| compound | case | theory | oxygen-17 quadrupole coupling constant (QCC) [MHz] | integrated spin magnetization in the atom's Voronoi volume [electrons] |
|---|---|---|---|---|
| monoclinic ZrO2 | Ta-H pair (Ta_{Zr}–H_{i}), charge -1, spin 1/2, about C1 symmetry, nucleus: O with 3 Zr at 2.14 to 2.23 Å and 1 Ta at 2.23 Å, 2.23 Å from the atom with the most spin | r2SCAN on HSE06 geometries | -1.35 | 0.031 |